formula	space group	case	method	remark	result
Pd5Ni3	P4/mmm	-	optB88-vdW	-	density of states within about 0.4 eV of the Fermi energy 1.484 states/eV per atom; spin polarization ratio near the Fermi energy -50.80 %; max. atomic spin moment m$_{s}$ 0.857 Bohr magnetons
terbium dodecaboride	Fm$\bar{3}$m, #225	-	PBEsol+SOC	-	density of states within about 0.4 eV of the Fermi energy 0.386 states/eV per atom; max. atomic spin moment m$_{s}$ 5.710 Bohr magnetons; maximum absolute site-resolved orbital moment m$_{orb}$ 1.243 Bohr magnetons
CaN$_{4}$Zr$_{3}$	P6$_{3}$/mmc, #194	-	HSEsol	-	density of states within about 0.4 eV of the Fermi energy 0.218 states/eV per atom
FeAg3F7	Cmmm	neutral F vacancy (4-fold site), 33-atom cell	GGA-PBEsol	not the ground state	density of states within about 0.4 eV of the Fermi energy 0.471 states/eV per atom; spin polarization ratio near the Fermi energy 34.28 %; total magnetization of the cell 13.02 Bohr magnetons; max. atomic spin moment m$_{s}$ 3.881 Bohr magnetons
W3AgRh8	P1	far pair	vdW-DF3-opt1	doubtful: the average over energy may be far from the value at the Fermi level itself, and can even change the other way	density of states within about 0.4 eV of the Fermi energy 0.714 states/eV per atom
Au$_{4}$Sc	C2/m, #12	Va$_\text{Au}^{0}$ defect, cell size N$_{atoms}$ = 30	r2SCAN meta-GGA	doubtful: the average over energy may be far from the value at the Fermi level itself, and can even change the other way	density of states within about 0.4 eV of the Fermi energy 0.312 states/eV per atom
In$_{5}$Pd$_{6}$Zn	C2/m, #12	Li$_\text{Pd}$ defect (next to 7 In, 6 Pd and 1 Zn), 1/12 substitution	HISS	-	density of states within about 0.4 eV of the Fermi energy 0.240 states/eV per atom
GeHf$_{2}$	I4/mcm, #140	Sc$_\text{Hf}$ defect, 1/16 substitution	HSE06 hybrid DFT	-	density of states within about 0.4 eV of the Fermi energy 0.342 states/eV per atom
Ru$_{3}$ScSn$_{2}$	P$\bar{3}$m1, #164	-	HSEsol	doubtful	density of states within about 0.4 eV of the Fermi energy 0.289 states/eV per atom
Ca20PbSb11	Amm2	-	r2SCAN+rVV10	-	density of states within about 0.4 eV of the Fermi energy 0.253 states/eV per atom
Hf$_{2}$Se$_{3}$	Cc, #9	S$_\text{Se}$ defect (site 3 of 6), 1/24 substitution	BEEF-vdW	-	density of states within about 0.4 eV of the Fermi energy 0.439 states/eV per atom
ScNi6P4	P-6m2	neutral Sc-on-Ni antisite (4-fold site), 33-atom cell	GGA-PBEsol	-	density of states within about 0.4 eV of the Fermi energy 0.511 states/eV per atom
CaGa$_{2}$Rh$_{3}$	P6/mmm, #191	-	DFT-LDA	-	density of states within about 0.4 eV of the Fermi energy 0.611 states/eV per atom
Ir$_{5}$MgSc$_{6}$	C2/m, #12	Rh$_\text{Ir}$ defect (site 1 of 3), 1/10 substitution	r2SCAN+rVV10	-	density of states within about 0.4 eV of the Fermi energy 0.341 states/eV per atom
ordered InP$_{0.5}$Sb$_{0.5}$	P$\bar{1}$, #2	As$_\text{P}$ defect (6-fold site), 1/9 substitution	HSE06 hybrid DFT	-	density of states within about 0.4 eV of the Fermi energy 0.249 states/eV per atom
CoFe$_{3}$Ni$_{6}$	P2$_{1}$/m, #11	-	GGA-PBEsol	-	density of states within about 0.4 eV of the Fermi energy 0.882 states/eV per atom; spin polarization ratio near the Fermi energy -48.06 %; modulus of rigidity (Hill average) 102.3 GPa; Young's modulus (Voigt–Reuss–Hill average) 265.9 GPa; max. atomic spin moment m$_{s}$ 2.707 Bohr magnetons; Hill-averaged Poisson ratio 0.299
Mn6B2Si	Immm	-	optB86b-vdW	-	density of states within about 0.4 eV of the Fermi energy 1.123 states/eV per atom
tungsten dioxide	Fddd, #70	-	r2SCAN meta-GGA	-	density of states within about 0.4 eV of the Fermi energy 0.287 states/eV per atom
GaMgPd$_{2}$	Fm$\bar{3}$m, #225	Al$_\text{Mg}$ defect, 1/8 substitution	optPBE-vdW	-	density of states within about 0.4 eV of the Fermi energy 0.394 states/eV per atom
Al$_{2}$Ti	Cmmm, #65	substitutional vanadium impurity at the Al site (site 1 of 3), 1/24 substitution	GGA-PBEsol	-	density of states within about 0.4 eV of the Fermi energy 0.569 states/eV per atom; spin polarization ratio near the Fermi energy -0.63 %; max. atomic spin moment m$_{s}$ 0.140 Bohr magnetons
barium bismuthate	P$\bar{1}$, #2	-	vdW-DF2	-	density of states within about 0.4 eV of the Fermi energy 0.062 states/eV per atom
Al$_{4}$Cu$_{9}$	P$\bar{4}$3m, #215	Va$_\text{Al}^{0}$ defect (11-fold site), cell size N$_{atoms}$ = 52	vdW-DF3-opt1	-	density of states within about 0.4 eV of the Fermi energy 0.239 states/eV per atom
CdIr$_{7}$V$_{8}$	Fmmm, #69	closely spaced impurity pair	TM	-	density of states within about 0.4 eV of the Fermi energy 0.896 states/eV per atom
MnMoNi$_{14}$	P4/mmm, #123	Cu$_\text{Ni}$ defect (site 1 of 5), 1/28 substitution	BEEF-vdW	-	density of states within about 0.4 eV of the Fermi energy 1.329 states/eV per atom; spin polarization ratio near the Fermi energy -26.51 %; total magnetization of the cell 15.3 Bohr magnetons; max. atomic spin moment m$_{s}$ 3.278 Bohr magnetons